First-principles data

At the DFT (r2SCAN) level, Al₂Ca₃Hf₂O₁₂Si (space group I4₁/acd, No. 142) shows a bulk modulus of 141 GPa. According to DFT (r2SCAN), CaCr₃Na₄O₁₂ (space group Ia-3, No. 206) has a bulk modulus of 48 GPa. At the DFT (r2SCAN) level, O₃ZnZr (space group R3c, No. 161) shows a bulk modulus of 174 GPa. According to DFT (r2SCAN), Al₅CuO₉ (space group P321, No. 150) has a bulk modulus of 246 GPa. At the DFT (r2SCAN) level, Mg2Zn2TeS3 (space group P-4m2) shows a bulk modulus of 60 GPa. At the DFT (r2SCAN) level, AgRbS₂SeZr (space group Cmcm, No. 63) shows a bulk modulus of 36 GPa. At the r²SCAN+rVV10 level, BF₇Sn₂ (space group Pnma, No. 62) shows a bulk modulus of 21 GPa. According to DFT (r2SCAN), ordered TiTa₀.₅Nb₀.₅C₂ (space group P6₃mc, No. 186) has a bulk modulus of 284 GPa. At the r²SCAN+rVV10 level, Bi₃₂Cu₂₄EuLa₂₂Th (space group I-4, No. 82) shows a bulk modulus of 71 GPa. At the r²SCAN+rVV10 level, PdSnTe₃ (space group Pnma, No. 62) shows a bulk modulus of 35 GPa. At the DFT (r2SCAN) level, Mg2PdAg (space group Fm-3m) shows a bulk modulus of 87 GPa. At the DFT (r2SCAN) level, Al₂CaS₄ (space group Pnma, No. 62) shows a bulk modulus of 62 GPa. According to DFT (r2SCAN), O₉V₅ (space group P-1, No. 2) has a bulk modulus of 127 GPa. According to DFT (r2SCAN), In₂N₉Ti₈ (space group R-3m, No. 166) has a bulk modulus of 185 GPa. At the DFT (r2SCAN) level, Cs2RbYH6 (space group Fm-3m) shows a bulk modulus of 16 GPa. According to DFT (r2SCAN), In₃O₂₀Re₅Tl₂ (space group C2/c, No. 15) has a bulk modulus of 21 GPa.